DFT results

At the r²SCAN level, Mg2Cd4S4TeSe (Cm, No. 8) shows a volume of 27 Å³ per atom.
At the r²SCAN level, Zr4CoIr (I422, No. 97) shows a density of 8.761 g/cm³, a mean distance to the nearest neighbour of 2.764 Å, a lattice constant a of 6.423 Å, a lattice constant c of 5.661 Å and a mean distance from Ir to its 10 nearest neighbours of 2.777 Å.